DFT results

1. inward H diffusion at the ε-TaN(10-11) surface with N termination, the most weakly bound atom of an adsorbed layer of 9.5 H atoms/nm² (8 per cell), with the others left on the surface, from its most stable site up to 2.15 Å deep to that 2.15 to 4.3 Å deep: RPBE on rescaled rev-vdW-DF2 geometries (remark: not checked against measurements; not the effective barrier, as the route passes a lower minimum that would trap the atom) energy of the saddle point relative to the starting site, without zero-point energy 2.05 eV
2. O out-diffusion at the Co/Si-terminated CoSi(100) surface, the most weakly bound atom of an adsorbed layer of 5.1 O atoms/nm² (4 per cell), with the others left on the surface, from its most stable site 2.15 to 4.3 Å deep to that up to 2.15 Å deep: RPBE on rescaled rev-vdW-DF2 geometries (remark: not checked against measurements; magnetic, but relaxed without spin; not the effective barrier, as the route passes a lower minimum that would trap the atom) energy of the saddle point relative to the starting site, without zero-point energy 0.82 eV
3. inward diffusion of C at the Si-terminated C49-TiSi2(021) surface, axes a < c < b, 1.2 C atoms/nm², from its most stable site up to 2.37 Å deep to that 2.37 to 4.73 Å deep: rev-vdW-DF2 (remark: not checked against measurements; the real surface would probably be partly covered by its own adatoms; a lower route may have been missed; not the effective barrier, as the route passes a lower minimum that would trap the atom) energy of the saddle point relative to the starting site, without zero-point energy 2.63 eV
4. O out-diffusion at the Co/Si-terminated CoSi2(110) surface, the most weakly bound atom of an adsorbed layer of 4.9 O atoms/nm² (4 per cell), with the others left on the surface, from its most stable site 2.15 to 4.3 Å deep to that up to 2.15 Å deep: rev-vdW-DF2 (remark: not checked against measurements; not the effective barrier, as the route passes a lower minimum that would trap the atom) energy of the saddle point relative to the starting site, without zero-point energy 0.54 eV
5. inward diffusion of O at the Al/Co-terminated CoAl(110) surface, the most weakly bound atom of an adsorbed layer of 4.4 O atoms/nm² (3 per cell), with the others left on the surface, from its most stable site up to 2.15 Å deep to that 2.15 to 4.3 Å deep: BEEF-vdW on rescaled rev-vdW-DF2 geometries (remark: not checked against measurements; not the effective barrier, as the route passes a lower minimum that would trap the atom) energy of the saddle point relative to the starting site, without zero-point energy 1.51 eV
6. outward phosphorus transport at the (110)-oriented tungsten surface, 1.8 P atoms/nm², from its most stable site 2.15 to 4.3 Å deep to that on the surface: BEEF-vdW on rescaled rev-vdW-DF2 geometries (remark: not checked against measurements; the saddle leads to a state with a displaced host atom; not the effective barrier, as the route passes a lower minimum that would trap the atom) energy of the saddle point relative to the starting site, without zero-point energy 0.11 eV
7. outward transport of sulfur atoms at the PtSi (011) facet terminated by silicon, axes b < a < c, 1.3 S atoms/nm², from its most stable site 2.37 to 4.73 Å deep to that up to 2.37 Å deep: RPBE on rescaled rev-vdW-DF2 geometries (remark: not checked against measurements; metastable, as a structure with a displaced host atom lies lower; the saddle leads to a state with a displaced host atom; not the effective barrier, as the route passes a lower minimum that would trap the atom) energy of the saddle point relative to the starting site, without zero-point energy 0.44 eV
8. outward diffusion of O at the Si-terminated Mo3Si(110) surface, 1.5 O atoms/nm², from its most stable site 2.15 to 4.3 Å deep to that up to 2.15 Å deep: rev-vdW-DF2 (remark: not checked against measurements; not the effective barrier, as the route passes a lower minimum that would trap the atom) energy of the saddle point relative to the starting site, without zero-point energy 0.51 eV
9. N diffusing outward at the Si-terminated (112) surface of MoSi2 (tetragonal), 1.2 N atoms/nm², from its most stable site 2.15 to 4.3 Å deep to that up to 2.15 Å deep: r²SCAN+rVV10 on rescaled rev-vdW-DF2 geometries (remark: not checked against measurements; not the effective barrier, as the route passes a lower minimum that would trap the atom) energy of the saddle point relative to the starting site, without zero-point energy 0.35 eV
10. outward transport of chlorine atoms at the TaSi2 (10-12) facet terminated by silicon, 1.0 Cl atoms/nm², from its most stable site 2.15 to 4.3 Å deep to that up to 2.15 Å deep: RPBE on rescaled rev-vdW-DF2 geometries (remark: not checked against measurements; metastable, as a structure with a displaced host atom lies over 1 eV lower; the saddle leads to a state with a displaced host atom; not the effective barrier, as the route passes a lower minimum that would trap the atom) energy of the saddle point relative to the starting site, without zero-point energy 0.01 eV
11. outward diffusion of Cl at the Ni-terminated δ-Ni2Si(100) surface, axes b < a < c, 1.9 Cl atoms/nm², from its most stable site 2.15 to 4.3 Å deep to that on the surface: rev-vdW-DF2 (remark: not checked against measurements; a whole plane shifted sideways, so it may depend on the slab's size; metastable, as a structure with a displaced host atom lies over 1 eV lower; the saddle leads to a state with a displaced host atom; not the effective barrier, as the route passes a lower minimum that would trap the atom) energy of the saddle point relative to the starting site, without zero-point energy 0.01 eV
12. outward diffusion of N at the Mo(100) surface, the most weakly bound atom of an adsorbed layer of 10.1 N atoms/nm² (8 per cell), with the others left on the surface, from its most stable site 2.15 to 4.3 Å deep to that up to 2.15 Å deep: rev-vdW-DF2 (remark: not checked against measurements; not the effective barrier, as the route passes a lower minimum that would trap the atom) energy of the saddle point relative to the starting site, without zero-point energy 1.11 eV
13. outward nitrogen transport at the (10-11)-oriented ruthenium surface, the most weakly bound atom of an adsorbed layer of 4.5 N atoms/nm² (3 per cell), with the others left on the surface, from its most stable site 2.15 to 4.3 Å deep to that up to 2.15 Å deep: rev-vdW-DF2 (remark: not checked against measurements; not the effective barrier, as the route passes a lower minimum that would trap the atom) energy of the saddle point relative to the starting site, without zero-point energy 1.23 eV
14. diffusion of C toward the bulk at the Al/Rh-terminated RhAl(110) surface, 1.3 C atoms/nm², from its most stable site up to 2.15 Å deep to that 2.15 to 4.3 Å deep: r²SCAN+rVV10 on rescaled rev-vdW-DF2 geometries (remark: not checked against measurements; not the effective barrier, as the route passes a lower minimum that would trap the atom) energy of the saddle point relative to the starting site, without zero-point energy 1.90 eV
15. inward hydrogen diffusion at RuAl(100) (Al-terminated), the most weakly bound atom of an adsorbed layer of 9.8 H atoms/nm² (7 per cell), with the others left on the surface, from its most stable site up to 2.15 Å deep to that 2.15 to 4.3 Å deep: r²SCAN+rVV10 on rescaled rev-vdW-DF2 geometries (remark: not checked against measurements; not the effective barrier, as the route passes a lower minimum that would trap the atom) energy of the saddle point relative to the starting site, without zero-point energy 0.22 eV
16. O out-diffusion at the Al/Ir-terminated IrAl(110) surface, the most weakly bound atom of an adsorbed layer of 9.8 O atoms/nm² (5 per cell), with the others left on the surface, from its most stable site 2.15 to 4.3 Å deep to that up to 2.15 Å deep: RPBE on rescaled rev-vdW-DF2 geometries (remark: not checked against measurements; a whole plane shifted sideways, so it may depend on the slab's size; metastable, as a structure with a displaced host atom lies lower; a lower minimum on the inner side makes the barrier from there higher; the saddle leads to a state with a displaced host atom; not the effective barrier, as the route passes a lower minimum that would trap the atom) energy of the saddle point relative to the starting site, without zero-point energy 0.65 eV